Calculated properties

PBEsol on rescaled r2SCAN geometries gives Ar at a vacancy trap on the Si sublattice of Ni2Si (dinickel silicide) (space group Pnma) (remark: not checked against measurements; the whole cell distorts with the interstitial, so it may depend much on the cell's size; the small cell strains the interstitial, raising its energy) a log10 of the vacancies per host atom needed to trap half of the Ar (100 °C) of -69.2, a log10 of the vacancies per host atom needed to trap half of the Ar (400 °C) of -38.5 and a log10 of the vacancies per host atom needed to trap half of the Ar (800 °C) of -24.2.
r2SCAN+rVV10//rev-vdW-DF2 predicts that CHCHCHC adsorbed on η2-CuAl(001) terminated by Al and Cu (axes b < c < a) (remark: the same calculation in rev-vdW-DF2 missed its lab check) has a formation energy (against CH4(g) and H2(g)) of 5.84 eV.
r²SCAN predicts that monoclinic ZrO2 (P21/c) alloyed with Mg and W at 6.25% and 6.25% of the metal sites, respectively (stress-free, one quasi-random Zr28Mg2W2O64 cell) (remark: not checked against measurements) has a shortest edge of the pseudocubic cell of 5.134 Å, a middle edge of the pseudocubic cell of 5.195 Å and a longest edge of the pseudocubic cell of 5.317 Å.
r2SCAN with HSE06 band edges predicts that B on O's site in Si2ON2 (space group Cmc21) (remark: an unsure finite-size correction; the host's gap may be too narrow) has a transition level above valence band (-2/-3) of 6.15 eV and a transition level below conduction band (-2/-3) of 0.46 eV.
PBEsol on rescaled r2SCAN geometries gives interstitial S in Ta2N (space group P-31m) (S takes a site of N and pushes that atom out, under 1 bar of S2, if no compound forms) (remark: not checked against measurements; the lowest interstitial has a host atom off its site, which may take a high barrier to reach; in the undisturbed crystal it would dissolve less, bind to vacancies more strongly and perhaps move faster) a log10 of the solubility in S atoms per host atom (100 °C) of -29.6, a log10 of the solubility in S atoms per host atom (400 °C) of -18.8 and a log10 of the solubility in S atoms per host atom (800 °C) of -13.8.
r2SCAN with semicore states gives an O atom (bonded to 2 In and 2 Ga at 1.88 to 2.38 Å) in amorphous In-Ga-O with In:Ga = 1:1 (defect-free, quenched sample 5) (remark: such values missed their lab check; a learned potential made the glass; the sign means little, as η is near 1) a quadrupole coupling C_Q of ¹⁷O of 3.04 MHz.
r2SCAN+rVV10 predicts that the reaction O-H* + Ta(NtBu)(NEtMe)3 → O-Ta(NtBu)(NEtMe)2* + HNEtMe (first ligand exchange) on α-cristobalite SiO2(101) with 4.9 single silanols per nm² (1.63 nm² cell) has a highest occupied level of the slab (before the step, relative to vacuum) of -8.31 eV, a lowest unoccupied level of the slab (before the step, relative to vacuum) of -1.60 eV, a highest occupied level of the slab (after the step, with any gaseous product gone, relative to vacuum) of -5.51 eV and a lowest unoccupied level of the slab (after the step, with any gaseous product gone, relative to vacuum) of -1.05 eV.
r²SCAN predicts that an O atom (bonded to 1 Ga and 3 Zn; 2.65 Å from the defect) at an O vacancy (charge +2; the missing O was bonded to 1 In, 2 Ga and 1 Zn; nearest metals Zn at 2.2 Å, Ga at 2.3 Å, Ga at 2.4 Å, In at 2.5 Å and Zn at 3.4 Å) in amorphous indium gallium zinc oxide with an atomic ratio of In:Ga:Zn = 3:1:2 (remark: not checked against measurements; a learned potential made the glass; without the cell's charged background, about 0.2 eV higher per unit of positive charge; with the core hole its sign may differ) has an initial-state O 1s binding-energy shift (relative to its element's mean in the defect-free film) of 0.96 eV and an initial-state O 1s binding-energy shift (relative to the same atom without the defect) of 0.53 eV.